Relaxed structures from a DFT study of B on Si's site at the perfect screw dislocation in SiC (F-43m)

They can include metastable forms and reference structures, such as a clean host or a free molecule. Learned potentials proposed many of the starting structures, and made any amorphous part.

The defect in the dipole's cell (BC288Si287, charge -1), relaxed in r2SCAN:
576
Lattice="16.3671 -15.1168 1.5399 15.8743 15.1168 -1.5401 0 0 12.3218" pbc="T T T"
Si 23.154 7.862 -0.748
C 10.64 7.192 -0.565
C 21.362 7.267 -0.592
Si 10.643 5.309 -0.517
Si 12.422 7.833 -0.461
Si 19.551 10.422 -0.46
C 14.236 4.709 -0.381
C 19.582 4.757 -0.442
Si 16.013 5.356 -0.378
C 16.001 7.244 -0.409
Si 17.781 7.889 -0.44
C 12.418 9.717 -0.43
C 17.77 9.779 -0.397
Si 14.191 10.367 -0.361
Si 14.266 2.822 -0.273
C 14.172 12.251 -0.249
Si 15.933 12.91 -0.219
C 10.925 -0.392 0.049
Si 31.332 0.306 0.022
C 15.877 14.796 -0.025
Si 4.42 0.369 0.069
C 19.791 -2.787 0.304
Si 10.879 -2.281 0.296
C 4.373 2.25 0.298
Si 27.672 2.777 0.328
Si 21.576 -2.103 0.357
C 25.9 2.124 0.427
C 9.128 -2.992 0.523
Si 6.146 2.871 0.504
Si 9.095 -4.821 0.601
C 6.142 4.757 0.583
C 23.401 -5.34 0.667
Si 24.059 5.329 0.692
C 24.064 7.224 0.738
C 7.285 -5.366 0.84
Si 7.937 5.344 0.816
C 7.942 7.232 0.772
Si 25.183 -4.727 0.912
C 22.266 4.751 0.908
Si 9.736 7.835 0.93
C 25.164 -2.811 0.992
Si 22.278 2.863 0.963
Si 20.466 7.899 0.985
C 20.461 9.794 1.034
Si 5.421 -2.138 1.145
C 8.271 -0.462 1.122
C 9.805 2.145 1.076
C 11.552 4.686 1.068
Si 13.332 5.328 1.134
Si 18.689 5.378 1.107
C 13.322 7.214 1.097
C 18.68 7.268 1.083
Si 15.1 7.861 1.132
Si 11.515 10.348 1.095
C 3.649 -2.801 1.202
Si 26.946 -2.243 1.219
C 20.495 2.249 1.204
Si 11.577 2.797 1.178
C 16.91 4.737 1.171
C 15.089 9.747 1.17
Si 16.864 10.397 1.17
C 15.166 2.195 1.304
Si 16.936 2.848 1.277
C 16.836 12.283 1.285
Si 20.534 0.361 1.416
C 26.838 -0.37 1.468
C 18.776 -0.287 1.52
Si 9.949 0.267 1.462
Si 15.232 0.308 1.508
C 5.317 -0.256 1.577
C 13.477 -0.35 1.556
Si 1.748 0.339 1.551
Si 28.638 0.28 1.551
C 15.407 -12.923 1.75
Si 13.522 -2.236 1.746
Si 17.172 -12.266 1.772
C 17.091 -2.829 1.764
Si 18.863 -2.166 1.776
C 28.597 2.163 1.812
Si 3.473 2.877 1.841
C 17.153 -10.379 1.878
Si 13.57 -9.796 1.917
Si 18.929 -9.731 1.94
Si 15.345 -7.256 1.918
C 15.338 -5.369 1.881
Si 17.116 -4.715 1.879
C 11.756 -2.889 1.852
C 11.79 -10.443 1.983
C 13.566 -7.906 1.955
C 18.926 -7.843 1.966
C 20.709 -5.312 2.014
Si 11.764 -4.775 1.957
C 22.516 -2.791 2.049
Si 8.181 -2.251 2.01
Si 9.982 -7.293 2.121
Si 20.709 -7.2 2.062
C 9.986 -5.41 2.121
Si 22.501 -4.683 2.144
Si 6.997 0.445 2.106
C 7.052 2.309 2.097
Si 24.972 2.792 2.091
C 24.979 4.691 2.164
Si 23.157 7.871 2.33
Si 6.378 -4.7 2.443
Si 23.15 0.412 2.395
C 8.858 4.699 2.43
C 26.104 -5.404 2.471
C 6.386 -2.796 2.539
C 23.18 2.286 2.478
Si 8.859 2.807 2.494
Si 21.372 5.372 2.49
C 10.636 7.208 2.517
C 21.366 7.265 2.488
Si 24.301 -2.227 2.581
C 19.585 4.756 2.638
Si 10.645 5.319 2.564
Si 12.419 7.84 2.62
Si 17.779 7.886 2.64
Si 19.549 10.416 2.619
C 27.873 -2.886 2.743
Si 19.606 2.869 2.739
C 14.232 4.704 2.699
Si 16.01 5.353 2.703
C 15.999 7.241 2.671
C 12.411 9.725 2.651
C 17.769 9.775 2.683
Si 14.186 10.371 2.72
Si 2.726 -2.177 2.808
Si 29.634 -2.234 2.847
C 12.482 2.161 2.782
C 17.834 2.226 2.836
Si 14.258 2.815 2.808
C 14.161 12.257 2.833
Si 15.926 12.912 2.864
C 21.453 -0.259 2.996
C 29.589 -0.349 3.038
Si 12.538 0.28 3.045
Si 17.891 0.34 3.029
C 10.733 -0.375 3.134
C 2.628 -0.293 3.058
C 16.136 -0.319 3.073
Si 26.056 0.263 3.139
Si 31.339 0.308 3.083
Si 4.363 0.36 3.142
C 15.863 14.798 3.06
C 18.074 -12.891 3.29
Si 14.495 -12.302 3.323
C 14.424 -2.864 3.302
Si 16.189 -2.204 3.268
C 14.476 -10.412 3.432
Si 16.252 -9.761 3.427
C 18.018 -5.336 3.447
Si 14.441 -4.75 3.413
C 19.774 -2.797 3.385
Si 10.836 -2.252 3.376
Si 21.549 -2.126 3.434
C 4.37 2.251 3.379
Si 27.69 2.793 3.416
C 19.827 -10.356 3.488
C 16.245 -7.873 3.46
Si 12.669 -7.286 3.513
Si 18.025 -7.223 3.489
C 12.667 -5.4 3.483
Si 19.8 -4.685 3.507
C 24.386 -0.46 3.482
C 25.923 2.145 3.519
Si 10.889 -9.812 3.569
Si 21.606 -9.723 3.627
C 10.89 -7.926 3.616
C 21.607 -7.843 3.636
C 9.047 -2.821 3.599
Si 6.135 2.925 3.594
C 23.405 -5.361 3.75
Si 9.066 -4.747 3.678
C 6.137 4.785 3.67
Si 23.399 -7.241 3.797
Si 24.059 5.332 3.77
C 24.063 7.226 3.815
C 7.28 -5.349 3.921
Si 7.94 5.349 3.899
C 7.943 7.234 3.857
Si 25.214 -4.811 3.991
C 22.267 4.744 4
Si 9.736 7.834 4.03
C 25.249 -2.988 4.072
Si 22.28 2.847 4.064
C 11.546 4.676 4.149
Si 20.463 7.897 4.063
C 20.455 9.786 4.115
Si 5.423 -2.16 4.223
C 9.786 2.118 4.178
Si 13.329 5.324 4.214
Si 18.688 5.377 4.185
C 13.32 7.212 4.176
C 18.679 7.265 4.162
Si 15.1 7.86 4.211
C 15.089 9.748 4.249
Si 11.513 10.343 4.19
Si 16.865 10.398 4.249
C 3.649 -2.812 4.28
Si 26.993 -2.278 4.301
C 20.499 2.244 4.283
Si 11.567 2.782 4.266
C 16.91 4.735 4.251
C 15.166 2.194 4.381
Si 16.935 2.847 4.355
C 16.838 12.286 4.363
Si 20.558 0.363 4.501
C 13.475 -0.353 4.603
C 27.041 -0.391 4.554
C 5.258 -0.291 4.634
C 18.786 -0.285 4.603
Si 1.745 0.339 4.642
Si 15.228 0.306 4.568
Si 28.732 0.278 4.635
Si 6.979 0.418 4.623
Si 9.903 0.242 4.72
C 15.408 -12.922 4.826
C 17.089 -2.829 4.848
Si 13.518 -2.239 4.814
Si 17.173 -12.267 4.851
C 11.752 -2.895 4.908
Si 18.86 -2.167 4.859
C 28.619 2.164 4.892
Si 3.472 2.876 4.925
C 17.153 -10.38 4.958
Si 13.575 -9.791 4.999
Si 18.929 -9.734 5.02
C 13.569 -7.902 5.037
C 18.923 -7.848 5.046
Si 15.347 -7.255 5
C 15.338 -5.367 4.964
Si 11.763 -4.778 5.025
Si 17.115 -4.716 4.961
C 11.798 -10.433 5.067
Si 20.706 -7.211 5.142
C 20.7 -5.326 5.092
C 22.489 -2.821 5.109
Si 9.982 -7.292 5.183
C 9.983 -5.41 5.17
Si 22.489 -4.704 5.217
C 24.387 -0.47 5.161
C 7.042 2.241 5.155
Si 24.959 2.793 5.177
C 24.97 4.691 5.244
Si 8.175 -2.302 5.267
Si 23.155 7.865 5.412
Si 6.368 -4.713 5.532
Si 24.295 -2.297 5.49
C 8.849 4.692 5.509
C 26.102 -5.406 5.586
C 6.367 -2.823 5.641
C 8.264 -0.471 5.607
C 23.164 2.239 5.591
Si 8.839 2.799 5.573
Si 10.642 5.309 5.645
Si 21.364 5.386 5.565
C 10.64 7.192 5.599
C 21.362 7.27 5.567
C 19.583 4.756 5.717
Si 12.421 7.833 5.701
Si 17.781 7.888 5.72
C 12.417 9.717 5.733
Si 19.552 10.421 5.7
Si 19.602 2.869 5.819
C 14.236 4.708 5.78
Si 16.013 5.356 5.783
C 16.001 7.244 5.751
C 17.77 9.778 5.763
Si 14.19 10.367 5.801
C 27.869 -2.893 5.85
Si 2.731 -2.171 5.888
Si 29.63 -2.237 5.942
C 12.501 2.165 5.863
C 17.83 2.225 5.915
Si 14.267 2.821 5.888
C 14.17 12.252 5.914
Si 15.931 12.91 5.943
Si 26.015 0.237 6.045
C 2.657 -0.286 6.143
C 21.378 -0.292 6.107
Si 12.622 0.279 6.123
Si 17.876 0.338 6.105
Si 23.098 0.418 6.13
C 15.874 14.796 6.139
C 10.925 -0.391 6.21
C 29.587 -0.353 6.155
C 16.116 -0.319 6.151
Si 31.335 0.306 6.184
Si 4.42 0.369 6.23
Si 16.18 -2.204 6.348
C 18.072 -12.89 6.372
Si 14.505 -12.296 6.405
C 14.412 -2.86 6.382
C 14.481 -10.409 6.513
Si 16.255 -9.76 6.508
C 16.246 -7.874 6.54
C 18.016 -5.34 6.528
Si 14.436 -4.748 6.494
C 19.77 -2.809 6.468
Si 10.879 -2.281 6.457
Si 21.546 -2.154 6.525
C 4.372 2.25 6.459
Si 27.682 2.779 6.488
C 19.827 -10.355 6.57
Si 10.885 -9.807 6.649
Si 12.665 -7.282 6.593
Si 18.025 -7.226 6.569
C 12.659 -5.394 6.564
Si 19.797 -4.694 6.589
C 25.905 2.117 6.577
Si 21.606 -9.716 6.718
C 10.881 -7.914 6.697
C 21.607 -7.835 6.722
C 9.129 -2.991 6.684
Si 6.146 2.871 6.665
C 6.142 4.757 6.744
C 23.399 -5.343 6.831
Si 9.096 -4.82 6.762
Si 23.401 -7.233 6.88
Si 24.063 5.34 6.854
C 7.942 7.232 6.935
C 24.066 7.23 6.899
C 7.285 -5.365 7.001
Si 7.937 5.344 6.977
Si 25.183 -4.736 7.079
C 22.26 4.782 7.077
Si 9.735 7.836 7.094
Si 20.467 7.899 7.146
C 25.161 -2.818 7.162
C 9.805 2.145 7.237
Si 22.26 2.921 7.151
C 11.552 4.685 7.23
C 18.681 7.268 7.243
C 20.461 9.794 7.195
Si 5.421 -2.138 7.306
C 8.271 -0.461 7.283
Si 11.578 2.797 7.34
C 16.911 4.736 7.332
Si 13.333 5.328 7.295
Si 18.69 5.378 7.268
C 13.322 7.214 7.258
Si 15.101 7.861 7.293
C 15.09 9.747 7.331
Si 11.514 10.348 7.26
Si 16.864 10.396 7.331
C 3.65 -2.801 7.362
Si 26.948 -2.249 7.386
C 20.493 2.25 7.366
Si 16.937 2.847 7.439
C 16.836 12.283 7.446
C 15.167 2.194 7.465
C 26.843 -0.376 7.636
Si 9.949 0.267 7.623
Si 20.488 0.358 7.603
C 5.317 -0.257 7.738
C 13.477 -0.35 7.718
C 18.75 -0.292 7.689
Si 1.747 0.339 7.714
Si 15.233 0.308 7.671
Si 28.642 0.278 7.717
C 15.408 -12.922 7.911
Si 17.173 -12.266 7.934
C 17.084 -2.833 7.926
Si 13.522 -2.236 7.908
Si 18.852 -2.174 7.941
C 17.153 -10.379 8.04
C 15.336 -5.37 8.042
Si 17.112 -4.718 8.041
C 11.757 -2.888 8.013
C 28.598 2.161 7.973
Si 3.472 2.877 8.002
C 11.792 -10.442 8.143
Si 13.572 -9.796 8.078
Si 18.929 -9.732 8.101
C 13.566 -7.906 8.116
C 18.925 -7.845 8.127
Si 15.345 -7.257 8.08
Si 11.765 -4.774 8.119
Si 20.708 -7.203 8.225
C 20.705 -5.315 8.176
C 22.502 -2.79 8.211
Si 8.182 -2.251 8.171
Si 9.984 -7.289 8.282
C 9.986 -5.408 8.282
Si 22.498 -4.687 8.308
Si 6.997 0.445 8.267
C 7.052 2.31 8.258
Si 24.977 2.797 8.261
C 24.979 4.692 8.323
Si 23.157 7.873 8.494
C 26.102 -5.4 8.638
Si 6.378 -4.699 8.605
Si 23.109 0.448 8.637
C 23.171 2.31 8.647
C 8.858 4.699 8.591
C 6.386 -2.795 8.7
Si 8.859 2.807 8.655
Si 10.645 5.319 8.725
Si 21.368 5.382 8.664
C 10.636 7.209 8.679
C 21.365 7.271 8.654
Si 24.292 -2.23 8.754
C 19.584 4.759 8.8
C 16 7.241 8.832
Si 12.42 7.839 8.781
Si 17.78 7.886 8.801
C 12.412 9.725 8.812
C 17.769 9.774 8.843
Si 19.55 10.416 8.781
C 27.869 -2.887 8.91
C 12.482 2.161 8.943
Si 19.603 2.873 8.909
C 14.232 4.703 8.86
Si 16.011 5.353 8.864
Si 14.187 10.37 8.881
Si 2.727 -2.177 8.969
Si 29.63 -2.235 9.012
C 17.833 2.227 8.999
Si 14.259 2.815 8.969
C 14.162 12.257 8.994
Si 15.926 12.911 9.024
C 29.58 -0.35 9.208
C 2.628 -0.293 9.22
C 16.135 -0.319 9.24
C 21.431 -0.252 9.159
Si 12.538 0.279 9.207
Si 17.888 0.34 9.205
Si 31.334 0.307 9.249
C 15.862 14.797 9.222
C 10.733 -0.375 9.295
Si 26.039 0.261 9.317
Si 4.363 0.36 9.303
Si 16.188 -2.205 9.433
C 18.074 -12.891 9.452
Si 14.496 -12.303 9.485
C 14.423 -2.864 9.464
C 19.77 -2.796 9.546
Si 10.836 -2.252 9.537
C 4.37 2.251 9.54
C 14.476 -10.413 9.594
C 19.827 -10.356 9.649
Si 16.252 -9.761 9.589
C 16.245 -7.873 9.621
C 12.667 -5.4 9.644
C 18.016 -5.336 9.608
Si 14.441 -4.75 9.575
Si 21.543 -2.126 9.606
C 24.357 -0.447 9.642
Si 27.686 2.789 9.579
Si 10.891 -9.812 9.73
Si 12.669 -7.286 9.674
Si 18.024 -7.224 9.65
Si 19.798 -4.685 9.67
C 25.921 2.139 9.681
Si 21.607 -9.722 9.789
C 10.89 -7.927 9.777
C 21.607 -7.842 9.798
Si 9.066 -4.746 9.84
C 9.047 -2.82 9.76
Si 6.135 2.926 9.755
C 6.138 4.786 9.832
C 23.404 -5.357 9.911
Si 24.056 5.327 9.937
Si 23.399 -7.239 9.959
C 7.943 7.236 10.017
C 24.063 7.223 9.976
C 7.281 -5.348 10.083
Si 7.941 5.35 10.059
Si 25.209 -4.798 10.159
C 25.236 -2.967 10.245
C 22.267 4.74 10.169
Si 9.735 7.837 10.19
Si 20.462 7.898 10.228
C 9.786 2.118 10.339
Si 22.279 2.838 10.261
C 11.546 4.676 10.309
Si 18.687 5.378 10.35
C 13.321 7.212 10.337
C 18.678 7.266 10.324
C 20.454 9.787 10.277
C 3.649 -2.812 10.441
Si 5.423 -2.159 10.384
C 20.495 2.25 10.447
Si 11.568 2.782 10.427
C 16.909 4.736 10.412
Si 13.33 5.323 10.375
Si 15.1 7.86 10.372
C 15.09 9.747 10.409
Si 11.514 10.345 10.35
Si 16.866 10.397 10.41
Si 26.984 -2.272 10.469
C 15.166 2.194 10.543
Si 16.935 2.848 10.518
C 16.839 12.286 10.524
C 27.009 -0.394 10.735
Si 15.228 0.306 10.733
Si 20.586 0.372 10.697
C 13.475 -0.353 10.766
C 5.259 -0.291 10.795
C 18.802 -0.281 10.774
Si 1.745 0.339 10.803
Si 28.708 0.275 10.805
Si 6.979 0.418 10.784
Si 9.903 0.242 10.881
C 15.406 -12.923 10.989
Si 17.172 -12.268 11.012
C 17.093 -2.826 11.01
Si 13.518 -2.239 10.976
Si 18.866 -2.161 11.026
C 17.153 -10.38 11.119
C 15.339 -5.367 11.126
Si 17.117 -4.713 11.123
C 11.752 -2.895 11.07
C 28.612 2.162 11.055
Si 3.472 2.877 11.085
C 11.795 -10.436 11.228
Si 13.573 -9.792 11.161
Si 18.929 -9.733 11.181
C 13.568 -7.903 11.199
C 18.924 -7.847 11.207
Si 15.347 -7.254 11.162
Si 11.763 -4.779 11.187
Si 9.981 -7.295 11.345
Si 20.707 -7.207 11.303
C 9.983 -5.412 11.331
C 20.701 -5.323 11.253
C 22.484 -2.816 11.262
C 7.042 2.241 11.316
Si 24.929 2.756 11.348
Si 22.489 -4.695 11.379
Si 8.175 -2.302 11.428
C 24.273 -0.39 11.395
C 24.959 4.671 11.407
C 26.102 -5.402 11.745
Si 6.368 -4.713 11.694
Si 24.27 -2.241 11.655
Si 8.839 2.799 11.734
C 8.849 4.692 11.67
Si 21.366 5.38 11.733
C 6.367 -2.823 11.802
C 8.264 -0.471 11.768
C 23.151 2.114 11.751
C 27.869 -2.893 12.01
Si 2.732 -2.171 12.048
C 12.5 2.165 12.024
Si 19.603 2.87 11.985
Si 29.629 -2.238 12.102
B 23.046 0.442 12.124
C 17.83 2.227 12.078
Si 25.94 0.249 12.223
C 29.584 -0.354 12.315
C 2.658 -0.286 12.303
C 16.12 -0.317 12.314
C 21.515 -0.23 12.261
Si 12.62 0.279 12.284
Si 17.885 0.34 12.269
C 18.072 -12.891 12.533
C 14.413 -2.86 12.543
Si 16.183 -2.203 12.51
Si 14.501 -12.298 12.567
C 14.48 -10.41 12.674
C 19.827 -10.354 12.731
Si 16.254 -9.759 12.669
C 16.248 -7.872 12.701
Si 18.027 -7.221 12.73
C 12.658 -5.396 12.725
C 18.023 -5.332 12.688
Si 14.436 -4.748 12.655
Si 19.807 -4.678 12.749
Si 10.876 -9.819 12.812
Si 12.662 -7.285 12.755
Si 21.606 -9.715 12.879
C 10.877 -7.921 12.858
C 21.608 -7.834 12.882
Si 23.402 -7.229 13.04
